First-principles data

r2SCAN+rVV10 gives a Ti atom (bonded to 4 F, and to O of the surface) of intact adsorbed TiF4 on (2×2)-O/Ru(0001) (0.25 ML, hcp hollow) (0.99 nm⁻² coverage) (remark: a bond of the surface opens) a shortest bond length Ti-F of 1.75 Å, a longest bond length Ti-F of 1.98 Å, a bond length Ti-O (to the surface) of 1.87 Å and a height above the adsorbate-free surface's top heavy atom of 1.5 Å.
HSE06 on r2SCAN geometries gives heavily lithium-doped ZnSe (F-43m, 1.4×10²¹ dopant atoms/cm³ on 6.25% of the zinc sites) (periodic neutral impurities, r2SCAN lattice of the undoped host, spin-orbit coupling neglected) (remark: not checked against measurements) a Fermi level below the valence band edge (undoped host with as many holes in rigid bands) of 0.231 eV and a density of states at the Fermi level (undoped host with as many holes in rigid bands) of 9.2e+21 per eV per cm³.
r2SCAN+rVV10 predicts that the band of the bend of OH bonded to two Hf (the higher in wavenumber of 2 such; one mode per cell) at the reacting site before the step O-HfCl3* + H2O → O-HfCl2(OH)* + HCl (earlier: HfCl4 binds at O-H and loses Cl as HCl) on hydroxylated (-111)-oriented monoclinic HfO2 surface with 2.3 × 10¹⁴ terminal and 2.3 × 10¹⁴ bridging OH per cm² (cell area 1.3 nm²) (remark: such values missed their lab check in r2SCAN+rVV10) has a harmonic wavenumber of 780 cm-1.
r2SCAN+rVV10//rev-vdW-DF2 predicts that the reaction Si2Cl6* → SiCl2SiCl3* + Cl* on Si-terminated IrSi(011) (axes b < a < c) precovered with 2.5 CH2CHCH2 per nm² (surface cell area 1.57 nm²) (remark: the same calculation in rev-vdW-DF2 missed its lab check on clean surfaces' barriers; the barrier may be too high, as the path starts above the reactants' lowest state) has an activation barrier from the adsorbed reactant of 1.23 eV, an energy of the transition state relative to the gas-phase reactant of 0.67 eV and an energy of the transition state less that on the clean surface, both relative to the gas of 0.58 eV.
HSE06 on r2SCAN geometries predicts that a Ga atom (bonded to 4 O at 1.83 to 1.89 Å) (the lower in coupling of 2 such) in amorphous phase of In-Ga-Zn-O with 3:2:1 cation stoichiometry (sample 8, generated by quenching, no defect introduced) (remark: such values missed their lab check; a learned potential made the glass) has a quadrupole coupling C_Q of ⁷¹Ga of -19.6 MHz.
GGA-PBEsol predicts that randomly placed Zr atoms on Si sites in NiSi (Pnma) (6.2 defects per 100 lattice sites, i.e. 12% of the Si sublattice) (remark: many defects may have changed form on relaxing; a cell changed shape, which a film might not allow) has a density of states at the Fermi level of 0.34 states/(eV atom).
r2SCAN on r2SCAN+rVV10 geometries predicts that the reaction Ge-S + NH3 → Ge-NH2 + H-S of one molecule with one Ge-S bond in non-crystalline GeS2 (single 2.15 Å bond picked for low TS energy, attacked Ge 3-fold coordinated by S, leaving S 2-fold coordinated by Ge, bond angle at that S 105°) (remark: not checked against measurements; a learned potential made the glass) has an energy of the molecule beside the bond before it reacts (relative to the free gas and the empty glass) of -1.74 eV.
HSE06 band edges on the r2SCAN+rVV10 line-up gives a short-circuited TaC(110)/wurtzite AlN(0001)/TaC(110) capacitor (sharp-interface monodomain model, 8 cation planes, TaC (NaCl prototype, Fm-3m) strained to the film's in-plane cell) (remark: this method missed its lab check; an electrode reconstructed) an electron barrier (interface that the polarization points away from) of 2.77 eV, an electron barrier (interface that the polarization points toward) of 2.68 eV, a hole barrier (interface that the polarization points away from) of 2.89 eV and a hole barrier (interface that the polarization points toward) of 2.99 eV.
r2SCAN on HSE06 geometries gives a Li–Be defect pair (LiAl–BeAl) in wurtzite AlN (P6_3mc) (charge -1, spin 1, about C1 symmetry, nucleus: Al with 4 N at 1.85 to 1.92 Å, 3.09 Å from the atom with the most spin) a net spin on the atom (in its Voronoi cell) of -0.003 electrons.
r2SCAN ΔSCF predicts that an O–Be defect pair (O_i–Be_Si) in 4H-SiC (4H polytype, charge 0, on the Si site with 4 C at 1.89 to 1.90 Å, atom: O with 1 Be at 1.50 Å and 2 C at 1.58 Å, part of the defect) (remark: such values missed their lab check) has a core-level O 1s binding-energy shift (relative to O on C's site at charge +2) of -1.70 eV, an initial-state part of the O 1s shift (relative to O on C's site at charge +2) of -2.04 eV and a final-state (screening) part of the O 1s shift (relative to O on C's site at charge +2) of 0.34 eV.
DD-RSH-CAM predicts that interstitial Ag (Ag_i) in cubic BN (remark: a lower state may be missing; not converged with the cell's size; less sure for a partly filled d or f shell; the guest may have taken a host atom's site; this method missed its lab check) has a transition level above valence band (+2/+1) of 1.47 eV, a transition level below conduction band (+2/+1) of 5.07 eV, a transition level above valence band (+1/-1) of 3.38 eV, a transition level below conduction band (+1/-1) of 3.16 eV, a transition level above valence band (-1/-3) of 6.17 eV and a transition level below conduction band (-1/-3) of 0.38 eV.
r2SCAN+rVV10 gives an isolated slab of 6 cation layers cleaved from bulk Fm-3m fluorite CeO2 parallel to (111) (1×2 lateral cell (102 Å²), no adsorbates, 1 substitutional Hf at Ce sites, dopants in the subsurface cation layer) (remark: not checked against measurements) a solution energy (taking up monoclinic HfO2 and giving off fluorite CeO2) of 0.745 eV per Hf and a change on doping in the vacuum-level step (face near the dopants minus far face) of 0.00 eV.
r2SCAN on HSE06 geometries predicts that a S–C defect pair (SGe–CGe) in diamond-cubic Ge (at the measured lattice, charge +1, spin 1/2, about C3v symmetry, nucleus: Ge with 4 Ge at 2.44 to 2.50 Å, 3.9 Å from the atom with the most spin, mean of 6 alike) has a net spin on the atom (in its Voronoi cell) of 0.009 electrons.
r2SCAN on HSE06 geometries predicts that a Sc–Cl defect pair (ScZr–ClO) in monoclinic ZrO2 (charge -1, spin 1/2, on the O site with 3 Zr at a mean 2.09 Å, about C1 symmetry, nucleus: O with 4 Zr at 2.11 to 2.30 Å, 2.11 Å from the atom with the most spin) has a quadrupole coupling eQVzz/h of ¹⁷O of -0.34 MHz and a net spin on the atom (in its Voronoi cell) of 0.068 electrons.
r2SCAN on HSE06 geometries predicts that a C–C defect pair (CO–CO) in alpha-Al2O3 (R-3c) (charge -1, spin 1/2, about C1 symmetry, nucleus: C with 1 C at 1.59 Å and 3 Al at 1.94 to 1.99 Å, part of the defect and with the most spin) has a net spin on the atom (in its Voronoi cell) of 0.531 electrons.
B3LYP-D4/C-PCM gives the second transition state in the aqueous cleavage of the Si-O bond of Si(OH)3-OC2H5 (a cluster model of deposited SiO2) by H3PO4 (3 further explicit waters, etchant at 1 mol/L, associative path; at this point: Si-O breaks) a Si-O distance (bond to the leaving group) of 2.247 Å and a magnitude of the imaginary frequency of 111 cm-1.
r²SCAN gives InGaZnO4:Pb (R3m, 25% substitution on the Zn site, [Pb] = 3.1×10²¹ cm⁻³) (Ga and Zn on separate crystal planes, periodically arranged neutral dopants, cell fixed to the undoped r2SCAN one, site point group m, spin-orbit interaction omitted) (remark: not checked against measurements; the host is distorted throughout the cell; one dopant per cell can't show mixed charge states) a number of free carriers per dopant in the host's bands of 0.00.
r2SCAN+rVV10 gives rocksalt-structured GaN with 12.5% of its cation sites taken by Ca and 12.5% by Ge (relaxed lattice parameters and positions (zero stress), one Ga36Ca6Ge6N48 SQS, no configurational averaging) (remark: not checked against measurements) a lattice constant a of 4.396 Å.
rev-vdW-DF2 gives gaseous ZnC8H24N2SSi2, the monomer of Zn2(C7H21N2SSi2)2(Me)2 (C7H21N2SSi2 has SMILES C[S+]([N-][Si](C)(C)C)[N-][Si](C)(C)C) (from the crystal with space group P21/c, 4 formula units per primitive cell) a dipole moment of 2.01 D.
r2SCAN+rVV10 predicts that a Ru atom (bonded to 4 O, and to N of the surface) of intact adsorbed RuO4 on bare cubic TaN(100), distorted (coverage 0.65 per nm²) (remark: the thin slab distorts; the surface is metastable, as it has a lower form; partly dissociated, with a bond stretched by over 18%; may be in another magnetic state; a bond of the surface opens) has a shortest bond length Ru-O of 2.06 Å, a longest bond length Ru-O of 2.07 Å, a bond length Ru-N (to the surface) of 2.56 Å and a height above the adsorbate-free surface's top heavy atom of 1.7 Å.
RPBE gives a lone Al atom adsorbed on Mo(110) with both in-plane lattice constants expanded by 3% (remark: not checked against measurements) a hopping diffusion barrier in the easiest direction of 0.442 eV.
r2SCAN+rVV10 gives the reaction Si-O + HBr → Si-Br + H-O of one molecule with one Si-O bond in SiOCN glass (H atomic fraction 11%, model stoichiometry Si40O40N18C10H14) (attack at Si bearing 3 O and 1 C, leaving O attached to 2 Si with a bond angle of 153°, at one 1.67 Å bond selected for a low-energy product) (remark: the glass is a bond-switching model; rough, as the saddle's unstable mode wasn't resolved) a zero-point correction to the transition-state energy (relative to the free gas and the empty glass) of 0.07 eV.
r2SCAN molecular dynamics gives a recoiling N atom in Si2N2O (sinoite structure, c < b < a, PKA bonded to 3 Si, 200-atom supercell, 0 K, recoil along [0.71 -0.33 1], 32° from the direction to a bonded neighbor, impact parameter 0.9 Å with the Si atom 1.4 Å ahead, single trajectory, PKA energy 29.7 eV) a kinetic energy of the struck atom (at 292.04 fs) of 0.27 eV.
r²SCAN gives a free-standing 0.93 nm diameter [010] nanowire of Ru2Si (Pnma) (21-atom Ru14Si7 repeat unit) (remark: magnetic here, unlike the bulk, perhaps spuriously; functionals differ widely on its moments; another spin state competes) a density of states at the Fermi level of 0.668 states/(eV atom).
HSE06 on r2SCAN geometries gives an In atom (bonded to 6 O at 2.11 to 2.25 Å) in In-Zn-O in the amorphous phase (In:Zn at. ratio 2:1) (sample 7, generated by quenching, no defect introduced) (remark: such values missed their lab check, which had only other elements; a learned potential made the glass) a quadrupole coupling C_Q of ¹¹⁵In of 126 MHz.
HSE06 ΔSCF on r2SCAN geometries predicts that a Ga atom (neighbours O at 1.81, 1.82, 1.82 and 1.90 Å; nearest metal Ga at 2.67 Å; 2.28 Å from the defect) at interstitial H (charge +1; as a hydroxyl; nearest metals Ga at 2.3 Å, In at 2.6 Å, Ga at 2.7 Å, In at 2.9 Å and In at 2.9 Å) in In-Ga-O in the amorphous phase (In:Ga at. ratio 1:5) (remark: not checked against measurements; a learned potential made the glass; without the cell's charged background, about 0.2 eV higher per unit of positive charge) has a core-level Ga 2p binding-energy shift (relative to its element's mean in the defect-free film) of 0.37 eV.
r2SCAN+rVV10 gives the band of the symmetric Ti-O stretch of O bonded to three Ti (mixed with the symmetric Ti-O stretch of OH bonded to three Ti; the higher in wavenumber of 2 such; one mode per cell) on TiN(111):O (full layer at next-N sites) with H on 1 in 3 O (cell area 0.9 nm²) (remark: such values missed their lab check in r2SCAN+rVV10; an idealized termination) a harmonic wavenumber of 628 cm-1 and a harmonic wavenumber with D in place of H of 626 cm-1.
r²SCAN gives an O atom (bonded to 3 In and 1 Ga; 3.69 Å from the defect) at interstitial H (charge -1; as a hydroxyl; nearest metals Ga at 2.6 Å, In at 2.7 Å, In at 2.7 Å, Zn at 2.8 Å and Zn at 2.8 Å) in amorphous phase of In-Ga-Zn-O with 3:1:2 cation stoichiometry (remark: not checked against measurements; a learned potential made the glass; metals trap two of the electrons, and in HSE06 such forms are almost never as stable as charge +1; includes a lasting rearrangement of the glass; without the cell's charged background, about 0.2 eV higher per unit of positive charge; with the core hole its sign may differ) an initial-state O 1s binding-energy shift (relative to its element's mean in the defect-free film) of 0.26 eV and an initial-state O 1s binding-energy shift (relative to the same atom without the defect) of -0.15 eV.
r²SCAN predicts that Pd diffusion by exchange with a vacancy in ZrN (Fm-3m) (occupying the N lattice site, associated with a missing N atom) (remark: not checked against measurements) has a solute-vacancy binding energy (positive if they attract) of 0.03 eV.
r²SCAN gives a Ta_Sc substitutional defect at the Σ3 (112)[1-10] symmetric tilt GB in Al3Sc (L1_2) (one segregated atom for every 1.64 nm² of boundary) (remark: not checked against measurements; the host has moments that may be an artifact; the cut leaves faces that lie above the crystal's plain ones) a Rice-Wang change in the work of separation per solute atom (negative if embrittling) (solute left where the cleavage finds it) of 1.11 eV, a change in the work of separation per area (solute left where the cleavage finds it) of 0.11 J/m² and a free-surface segregation energy from a substitutional site in bulk Al3Sc (negative if bound) (solute left where the cleavage finds it) of 0.42 eV.
HSE06 + transition-state theory with a kT/h prefactor gives a Si dangling bond backed by two O and one Si near the SiO2/Si(111) interface (1.4 Å into the amorphous SiO2 from interface 1, total charge 0, reaction: Si-H → H in one of that atom's back bonds) (remark: one path at one site in one model; the bonds that change differ from those named; this method missed its lab check) a log10 of the zero-point-corrected forward rate per second (at 125 °C) of -21.0, a log10 of the zero-point-corrected forward rate per second (at 400 °C) of -6.9, a log10 of the zero-point-corrected reverse rate per second (at 125 °C) of 3.7 and a log10 of the zero-point-corrected reverse rate per second (at 400 °C) of 7.7.
LDA predicts that Pca2₁ HfO2 with Si on 6.25% and Sn on 6.25% of the cation sites (zero stress, one Hf28Si2Sn2O64 SQS supercell, coherent switching path through the t-phase) (remark: not checked against measurements; the polar phase is strongly distorted; the tetragonal structure is distorted) has a switching barrier of 23.9 meV per formula unit, an energy of the reversed state relative to the start, with the dopants left in place of 5.8 meV per formula unit and a spontaneous polarization (half the charge switched along c) of 39.6 μC/cm².